DFT results

formula, symmetry, case, expt., theory, remark, result
1T-Se2Sn, -, +4.5% shear strain between [11-20] and [1-100], "unstrained Se2Sn (CdI2 type, P-3m1): smallest direct gap 1.62 eV (single crystal, 300 K, forbidden direct transitions, optical absorption edge)", r2SCAN+rVV10, -, calculated direct band gap 1.195 eV
Ca2MgPb2Sr, "Pmn21, No. 31", -, -, GGA-PBE, -, a-axis lattice constant 5.092 angstrom; lattice parameter b 8.176 angstrom; lattice parameter c 9.961 angstrom; ρ 4.857 g/cm3; average nearest-neighbour interatomic distance 3.105 angstrom
GeZr2TiO8, P-4m2, -, -, GGA-PBE, -, ρ 5.440 g/cm3; average nearest-neighbour interatomic distance 1.977 angstrom; a-axis lattice constant 3.495 angstrom; lattice parameter c 10.77 angstrom; mean distance d_avg of the 4 nearest atoms from the Ge site 1.949 angstrom
AgFeLi4O4, "Aea2, No. 41", -, -, PBE+U, -, volume per atom 11.1 Å3/atom
GaAlO3, R3c, +1.5% biaxial strain in the (0001) plane, -, GGA-PBEsol, -, volume per atom 9.3 Å3/atom
tetragonal perovskite O3PbTi, -, +1% biaxial strain in the (001) plane, "unstrained O3PbTi (P4mm): electronic permittivity 6.25, refractive index 2.668 (ceramic, at 633 nm)", GGA-PBEsol, -, "orientationally averaged electronic relative permittivity εr,∞ 6.295; direction-averaged n(0) 2.509; optical anisotropy Δn (ne − no) -0.076"
zinc-blende CGe, "F-43m, No. 216", +1.2% uniaxial strain along [111], -, GW (G₀W₀@PBE), -, calculated energy gap 2.27 eV
ilmenite NaSbO3, R-3, -1% biaxial strain in the (0001) plane, -, GGA-PBEsol, doubtful, orientationally averaged effective hole mass (harmonic average) 4.192 m_0
AlAsGaSb, "Pmm2, No. 25", on the lattice of GaAlPSb, -, SevenNet-0 (machine-learned potential), -, lowest zone-center optical phonon frequency (negative if imaginary) 72.43 cm^-1
ordered Nb0.8Ta0.2N, "P-6m2, No. 187", -, -, GGA-PBEsol, -, volume per atom 10.6 Å3/atom
Au4Ni3, "Cm, No. 8", spins ferromagnetic, -, GGA-PBEsol, -, formation energy 0.08 eV per atom
Au2CaSe4, "I41/a, No. 88", -, -, GGA-PBEsol, doubtful: the gap is so narrow that the bands may be inverted, orientationally averaged effective hole mass (harmonic average) 0.864 m_0